formula & theory & shortest interfacial C–Si bond, adsorbate C to surface Si [Å] & C–H bond length in the adsorbate [Å] & C–C bond distance in the adsorbate [Å] \\
\hline
C$_{2}$H$_{5}$ on the Co/Si-terminated (110) surface of CoSi$_{2}$ & rev-vdW-DF2 & 1.93 & 1.10 & 1.53 \\